AlCaCd2 in Cmcm
functional: r²SCAN
compression modulus: 52 GPa

NaCo4B4 in P42/n
functional: r²SCAN
compression modulus: 202 GPa

CrTcOF5·4H2O in P21
functional: r2SCAN+U+rVV10
compression modulus: 43 GPa

Ti3Co5 in Im-3m
functional: r²SCAN
compression modulus: 164 GPa

hexagonal Laves phase zirconium dialuminide
functional: r²SCAN
compression modulus: 122 GPa

TbVO3 in Pnma
functional: r2SCAN+U
compression modulus: 200 GPa

Ba2InO6Os in Fm-3m
functional: r²SCAN
compression modulus: 161 GPa

Zn2SnSiP4 in I-4
functional: r²SCAN
compression modulus: 82 GPa

S4Zr3 in Cmmm
functional: r²SCAN
compression modulus: 103 GPa

Mn5Co6Ga in P-3m1
functional: r²SCAN
compression modulus: 185 GPa

CoSi3Sr in I4mm
functional: r²SCAN
compression modulus: 103 GPa

Rb2KAlO3 in Cmme
functional: r²SCAN
compression modulus: 60 GPa